First-principles data

ScZrCoZn in P4mm was studied in mBEEF (remark: doubtful: it includes the strain energy of another functional's geometry), where its energy of formation equals -0.42 eV/atom. Al3Au5PdZr3 in Imm2 was studied in PET-OMat-S (machine-learned potential), where its energy of formation equals -0.61 eV/atom. AlGaN3Sc in P3m1 was studied in PET-OMat-S (machine-learned potential), where its energy of formation equals -1.03 eV/atom. Within vdW-DF2, LuNbS4 in P2/c (remark: doubtful: it includes the strain energy of another functional's geometry) is found to have an energy of formation of -1.47 eV/atom. Within optB88-vdW, Ag2CdZr in I-4m2 (remark: doubtful: it includes the strain energy of another functional's geometry) is found to have an energy of formation of -0.05 eV/atom. K2Li2Se4Sn in C2/m was studied in WC, where its energy of formation equals -0.96 eV/atom. CsMgBiBr6 in P312 was studied in SevenNet-0 (machine-learned potential), where its energy of formation equals -1.39 eV/atom. Within r2SCAN, KLi2RbS2 in P4mm is found to have an energy of formation of -1.42 eV/atom.